Compound  Symmetry  Case  Functional  Remark  Result  experimental value
ordered AuCl$_{0.5}$I$_{0.5}$  P3m1  -  PBEsol  -  energy of formation 0.09 eV per atom  -
Li$_2$AuAgCd$_4$  R3m  -  PET-OMAD-S (machine-learned potential)  without LO-TO splitting  top optical phonon 337 cm⁻¹  -
LiZrNbCo  Pmm2  -  RPBE  -  calculated band gap 0.00 eV  -
Mg$_2$Zn$_4$Se$_3$Te$_3$  P3m1  -  PBEsol  -  mean electron mass 0.13 electron masses  -
Cs$_2$MnS$_2$  Ibam  -  PBEsol  -  energy of formation -0.96 eV per atom  -
Na$_2$Cd$_3$Te$_4$  P$\bar{4}$3m  -  PBE+D3(BJ)  -  energy of formation -0.49 eV per atom  -
Ta4CN  P312  -  PBE+rVV10L  -  density of states within about 0.4 eV of the Fermi level 0.318 states/eV per atom  -
yavapaiite-type BaSnP$_2$O$_8$  -  -3% axial strain in the [010] direction  PBE  -  calculated smallest direct gap 3.847 eV  unstrained BaSnP2O8 (C2/m): optical gap = 3.65 eV (UV absorption edge, UV-Vis absorption)